DFT results

* RbKTl2In4Te4 in C2/m, monoclinic: PBEsol mean distance from the In site to its 3 nearest neighbours 3.178 Å